Computed values

## NpTlGeSe3 in #11
r2SCAN+rVV10 results
avg. Bader charge (Tl): 0.59 e
avg. Bader charge (Np): 1.75 e
avg. Bader charge (Ge): 0.57 e
avg. Bader charge (Se): -0.97 e

## AlV4C2As in #187
r2SCAN meta-GGA results
compression modulus: 194 GPa

## LiGdC2O6 in #15, 155Gd Mössbauer effect
r2SCAN meta-GGA results
isomer shift δ at the Gd site referred to a source embedded in SmPd3: 0.65 mm/s
Mössbauer quadrupole coupling of gadolinium: 3.37 mm/s
principal component of the electric field gradient at the gadolinium site: 7.65 ×10²¹ V/m²
asymmetry parameter η of the Gd EFG tensor: 0.90

## Pd9VTa2 in #123
r2SCAN meta-GGA results
E_f: -0.38 eV per atom

## HgPdP2O7 in C2/c
r2SCAN meta-GGA results
46 component of the elastic stiffness tensor in Voigt notation: 13.4 GPa

## AlZn4 in #166
r2SCAN meta-GGA results
E_f: 0.03 eV per atom

## Al4CuRhSc2 in #38
r2SCAN meta-GGA results
avg. Bader charge (Sc): 1.54 e
avg. Bader charge (Rh): -3.86 e
avg. Bader charge (Cu): -2.70 e
avg. Bader charge (Al): 0.87 e

## InPt8Ca3 in #160
r2SCAN meta-GGA results
avg. Bader charge (Ca): 1.42 e
avg. Bader charge (Pt): -0.62 e
avg. Bader charge (In): 0.71 e

## Rh2Cr2N in #166
r2SCAN meta-GGA results
maximum sphere-projected spin moment: 1.87 μB

## Zn2Sr2O2TeS in #156
r2SCAN with spin–orbit coupling results
electronic band gap at the r2SCAN+SOC level: 0.86 eV

## Al7Ti in #225
r2SCAN meta-GGA results
closest Al–Al contact distance: 2.82 Å
d_NN(Ti–Al): 2.82 Å

## CrAl3Ca4SiBO14 in #1
r2SCAN+U results
net magnetic moment μ: 0.08 Bohr magnetons per atom

## Ta2Mn3Fe in P63/mmc
r2SCAN meta-GGA results
number of electrons in occupied 5d states per Ta atom: 4.1
centroid of the occupied Ta 5d PDOS (E_F = 0): -2.46 eV
number of electrons in occupied 3d states per Mn atom: 5.8
centroid of the occupied Mn 3d PDOS (E_F = 0): -2.37 eV
number of electrons in occupied 3d states per Fe atom: 6.8
centroid of the occupied Fe 3d PDOS (E_F = 0): -2.41 eV

## Rh3Sr4O10 in #139
r2SCAN meta-GGA results
intraband plasma frequency: 3.00 eV
v_F,rms: 2.88 ×10⁵ m/s
bulk resistivity × electron mean free path: 17.8 ×10⁻¹⁶ Ω m²
smallest intraband plasma frequency: 0.46 eV
ω_p,max: 3.66 eV
ρλ along the most favorable axis: 12.1 ×10⁻¹⁶ Ω m²

## CaTlNaBr4 in #74
HSE06 hybrid DFT results
calculated energy gap: 4.63 eV

## Cu6AmO8Cl in Fm-3m
r2SCAN+U results
number of electrons in occupied 3d states per Cu atom: 9.2
centroid of the occupied Cu 3d PDOS (E_F = 0): -4.02 eV
number of electrons in occupied 6d states per Am atom: 1.3
centroid of the occupied Am 6d PDOS (E_F = 0): -4.78 eV
number of electrons in occupied 5f states per Am atom: 5.9
centroid of the occupied Am 5f PDOS (E_F = 0): -1.36 eV